First-principles data

[rev-vdW-DF2] rhombohedral Y3TlZnAs3P in R3m, no. 160 (remark: doubtful: it includes the strain energy of another functional's geometry): energy of mixing from Y3TlZnP4 and Y3TlZnAs4 in the P-43m structure = -0.923 meV/atom
[rev-vdW-DF2] orthorhombic Y3TlZnAs2P2 in Cmm2, no. 35 (remark: doubtful: it includes the strain energy of another functional's geometry): energy of mixing from Y3TlZnP4 and Y3TlZnAs4 in the P-43m structure = -1.362 meV/atom